Computed values

Compound; System; Functional; Remark; In 1s binding energy shift in the initial-state approximation, relative to the In mean in the pristine film [eV]; Defect-induced initial-state shift in the In 1s binding energy of the same atom [eV]
amorphous InGaZnO4; "In atom (bonded to 5 O; 3.99 Å from the defect) at interstitial H (charge -1; as a hydroxyl; nearest metals Zn at 2.4 Å, Zn at 2.5 Å, Zn at 2.6 Å, In at 2.6 Å and Ga at 2.8 Å)"; DFT (r2SCAN); "not checked against measurements; a learned potential made the glass; it may ionize in a larger cell; metals trap two of the electrons, and in HSE06 such forms are almost never as stable as charge +1; without the cell's charged background, about 0.2 eV higher per unit of positive charge; with the core hole its sign may differ"; -0.15; 0.08